First-principles data

## CuInSi2P4 (I-42m, No. 121), (102)-oriented surface
r2SCAN+rVV10 results
ionization energy: 5.07 eV

## Rb6Cr2Se7 (C2, No. 5), (20-1)-oriented surface
r2SCAN+rVV10 results
ionization energy: 3.28 eV

## TlScO3 (R-3, No. 148), (0001)-oriented surface
r2SCAN meta-GGA results
ionization energy: 6.31 eV

## Y2Th2UO10 (R-3m), (0001) surface
r2SCAN meta-GGA results
ionization energy: 6.44 eV

## Pa3BrO8 (C2/m, No. 12), (001)-oriented surface
r2SCAN+rVV10 results
ionization energy: 6.57 eV

## AgCu2PSe4 (I-42m), (001) surface
r2SCAN meta-GGA results
ionization energy: 5.04 eV

## KNbTe2 (P63/mmc), (11-20) surface
r2SCAN+rVV10 results
ionization energy: 3.70 eV

## CsPb26HSe26 (Fm-3m, No. 225), (100)-oriented surface
r2SCAN meta-GGA results
ionization energy: 4.75 eV

## Na2Mg3Fe5O10 (P-1, No. 2), (001)-oriented surface
r2SCAN+U+rVV10 results
ionization energy: 3.30 eV

## HfZr2O6 (Pbca, No. 61), (120)-oriented surface
r2SCAN meta-GGA results
ionization energy: 6.21 eV

## AcOBr (P4/nmm, No. 129), (001)-oriented surface
r2SCAN+rVV10 results
ionization energy: 7.16 eV

## chalcopyrite BeCN2 (I-42d), (100) surface
r2SCAN+rVV10 results
ionization energy: 6.15 eV

## ScHfVSiO8 (I-4m2, No. 119), (100)-oriented surface
r2SCAN meta-GGA results
ionization energy: 7.49 eV

## Na8SiO6 (P63cm), (10-10) surface
r2SCAN meta-GGA results
ionization energy: 3.32 eV

## wurtzite BeO (P63mc), (10-10) surface
r2SCAN+rVV10 results
ionization energy: 7.37 eV

## HgAlSiO4(OH) (Pnma), (210) surface
r2SCAN meta-GGA results
ionization energy: 6.89 eV

## Ac2O3 (Ia-3, No. 206), (111)-oriented surface
r2SCAN+rVV10 results
ionization energy: 4.41 eV

## BaThP2 (R-3m, No. 166), (10-14)-oriented surface
r2SCAN meta-GGA results
ionization energy: 3.70 eV

## HgGa2O4 (Fd-3m, No. 227), (100)-oriented surface
r2SCAN meta-GGA results
ionization energy: 6.06 eV

## Cu3SbSe3 (Pnma), (100) surface
r2SCAN+rVV10 results
ionization energy: 5.03 eV

## Ga7RhO12 (P-1, No. 2), (110)-oriented surface
r2SCAN meta-GGA results
ionization energy: 5.95 eV

## SrAl2ThO6 (Cmcm, No. 63), (101)-oriented surface
r2SCAN meta-GGA results
ionization energy: 6.38 eV

## Al2OTe2 (P-3m1, No. 164), (0001)-oriented surface
r2SCAN+rVV10 results
ionization energy: 6.07 eV

## B2TeO6 (P-1), (001) surface
r2SCAN+rVV10 results
ionization energy: 8.63 eV